Calculated properties

Q: What does harmonic transition-state theory on RPBE//rev-vdW-DF2 give for the reaction CH3CH2OH* → CH3CHOH* + H* on Ru(0001) precovered with 2.5 acac per nm² (1.59 nm² cell, acac: acetylacetonate)?
A: The log10 of the backward rate constant in s⁻¹ (300 °C, per site at unit coverages) is 6.0.

Q: What does harmonic transition-state theory on r²SCAN+rVV10//rev-vdW-DF2 give for the I-transfer step from adsorbed MoO2I2 to the Mo(111) surface, MoO2I2* → MoO2I* + I* (remark: the same calculation in rev-vdW-DF2 missed its lab check on barriers; a pose with a barely broken bond is lower; it probably has a faster way to split)?
A: The log10 of the backward rate constant in s⁻¹ (300 °C, per site at unit coverages) is 5.4.